Calculated properties

copper antimony ditelluride (space group Pnma) by r2SCAN+rVV10 → net magnetization 0.00 μB/atom
Li2C6H2O4·2H2O (space group C2/m) by r2SCAN → net magnetization 0.00 μB/atom
Tl$_{6}$Ti$_{2}$O$_{6}$Se (space group C2/m) by r2SCAN+rVV10 → net magnetization 0.00 μB/atom
Nb3TeBr3Cl4 (space group P3m1) by r2SCAN+rVV10 → net magnetization 0.00 μB/atom
Mn$_{2}$SnO$_{6}$ (space group P-31m) by r2SCAN+U → net magnetization 0.67 μB/atom
Cs$_{2}$ZnSnS$_{4}$ (space group C2/c) by r2SCAN+rVV10 → net magnetization 0.00 μB/atom
TaFe6Ge6 (space group P6/mmm) by r2SCAN → net magnetization 0.00 μB/atom
Ga$_{7}$N$_{6}$ (space group P3m1) by r2SCAN → net magnetization 0.00 μB/atom
Rb$_{7}$Th$_{2}$Se$_{8}$ (space group P-1) by r2SCAN+rVV10 → net magnetization 0.00 μB/atom
MnZrCl$_{4}$ (space group P3m1) by r2SCAN+U+rVV10 → net magnetization 0.00 μB/atom
PbSnSbO$_{6}$ (space group P312) by r2SCAN → net magnetization 0.00 μB/atom
LiCo$_{4}$GaO$_{8}$ (space group R-3m) by r2SCAN+U → net magnetization 0.00 μB/atom
In$_{6}$HfS$_{8}$ (space group Fm-3m) by r2SCAN → net magnetization 0.00 μB/atom
SnGe (space group P6$_{3}$mc) by HSE06 → net magnetization 0.00 μB/atom
LiZn4InN4 (space group C2) by HSE06 → net magnetization 0.00 μB/atom
Li$_{4}$Bi$_{3}$ (space group Immm) by LDA → net magnetization 0.00 μB/atom
Nb$_{2}$OTe$_{4}$Cl$_{10}$ (space group P-1) by r2SCAN+rVV10 → net magnetization 0.00 μB/atom
Cs2LuGaO4 (space group P63mc) by r2SCANh → net magnetization 0.00 μB/atom
Au3Sn2Si3P6 (space group I-43m) by r2SCAN+rVV10 → net magnetization 0.00 μB/atom
lithiated spinel LiTiO$_{2}$ by r2SCAN → net magnetization 0.00 μB/atom
LaMg2VN4 (space group P3121) by r2SCAN → net magnetization 0.00 μB/atom
Zr$_{6}$RuOs$_{2}$ (space group I4/mmm) by r2SCAN → net magnetization 0.00 μB/atom
WMoO$_{6}$ (space group P1) by r2SCAN+U → net magnetization 0.00 μB/atom
Ba$_{2}$MoO$_{5}$ (space group P4mm) by r2SCAN → net magnetization 0.00 μB/atom
W$_{3}$Si$_{2}$O$_{13}$ (space group P1) by r2SCAN+U → net magnetization 0.00 μB/atom
CaAgTeF (space group P4/nmm) by r2SCAN → net magnetization 0.00 μB/atom
beta-gallium selenide by HSE06+D3 → net magnetization 0.00 μB/atom
monoclinic zirconium molybdate (space group C2/c) by HSE06 → net magnetization 0.00 μB/atom
BiP$_{2}$O$_{6}$ (space group Ccce) by r2SCAN+rVV10 → net magnetization 0.00 μB/atom
Sr2AuBi (space group Fm-3m) by r2SCAN+rVV10 → net magnetization 0.00 μB/atom
Bi2Ti3O9 (space group P21) by r2SCANh → net magnetization 0.00 μB/atom
Cu4CdSn (space group F-43m) by r2SCAN → net magnetization 0.00 μB/atom